Computed values

SevenNet-0 (machine-learned potential) predicts that Al1 Ni1 Zn1 Zr1 (space group P-6m2) has an elastic constant C44 of 37.67 GPa, a Poisson's ratio (Hill average) of 0.388, a longitudinal speed of sound in a polycrystal of 5.346 km/s, a transverse speed of sound in a polycrystal of 2.287 km/s and an elastic Debye temperature of 306.9 K.